With DFT-PBEsol, we obtain for substitutional Sn on the Zn site (Sn(Zn)) in ZnTe (space group F-43m, #216) (neutral charge state, relaxed off-site Sn, interstitial-vacancy-like configuration) a Sn self-force constant along the softest principal axis of 3.2 eV/Å², an intermediate principal value of the onsite force-constant tensor Φii of the tin atom of 6.8 eV/Å² and a maximum principal value of the onsite force-constant tensor Φii of the tin atom of 6.8 eV/Å².